DFT results

| Formula | Symmetry | Case | Theory | Remark | Thermopower at 900 K for a doping level of 1e+18 cm⁻³ [μV K⁻¹] | Thermopower at 900 K for a doping level of 1e+19 cm⁻³ [μV K⁻¹] | Thermopower at 900 K for a doping level of 1e+20 cm⁻³ [μV K⁻¹] | Thermopower at 900 K for a doping level of 1e+21 cm⁻³ [μV K⁻¹] |
|---|---|---|---|---|---|---|---|---|
| CaSn5Se6 | C2/m | holes | HSE06 with spin–orbit coupling | - | 66 | 297 | 213 | 83 |
| Au3Y3Sb4 | I-43d, cubic | free holes | r²SCAN with spin–orbit coupling | The undoped crystal's own electrons and holes change the coefficient by 10 μV/K or more up to 10¹⁸ per cm³ at 600 K and up to 10¹⁹ at 900 K, and the second set's often at heavier doping and lower temperature too. Those values, of which some even have their sign reversed, hang on the gap, and on giving electrons and holes the same relaxation time. r2SCAN usually makes a gap too narrow. HSE06 gives these bands a gap of 0.86 eV | -250 | 251 | 347 | 153 |
| Al2AuCuTe4 | I-4, tetragonal | free holes | HSE06 with spin–orbit coupling | - | 630 | 432 | 244 | 103 |
| sillenite-type TiBi12O20 | - | free holes | HSE06 with spin–orbit coupling | - | 769 | 571 | 374 | 187 |
| ZrP2Se6 | R3, rhombohedral | conduction electrons | HSE06 with spin–orbit coupling | - | -759 | -561 | -362 | -163 |
| CuBiO2 | P2_1/m, monoclinic | conduction electrons | HSE06 with spin–orbit coupling | - | -555 | -359 | -178 | -86 |
| BiInS2 | C2/m | holes | r²SCAN with spin–orbit coupling | The undoped crystal's own electrons and holes change the coefficient by 10 μV/K or more up to 10²⁰ per cm³ at 300 K, up to 10²⁰ at 600 K and up to 10²⁰ at 900 K, and the second set's often at heavier doping and lower temperature too. Those values hang on the overlap, and on giving electrons and holes the same relaxation time. r2SCAN can close a real gap. HSE06 gives these bands no gap | 13 | 14 | 23 | 21 |
| PN2H | P2_12_12_1, orthorhombic | free holes | HSE06 with spin–orbit coupling | - | 692 | 494 | 299 | 132 |
| SiSeS | Ima2, orthorhombic | free holes | r²SCAN with spin–orbit coupling | - | 749 | 551 | 352 | 155 |
| BeAl2SiN4 | I-42m | holes | r²SCAN with spin–orbit coupling | - | 867 | 669 | 471 | 274 |
| AgCuCdSiSe4 | I-4 | holes | HSE06 with spin–orbit coupling | - | 740 | 543 | 349 | 177 |
| C4H10CaN2O10 | C2/c, monoclinic | free holes | r²SCAN with spin–orbit coupling | The holes are so heavy that they may hop rather than move in bands, which the calculation assumes | 790 | 592 | 393 | 192 |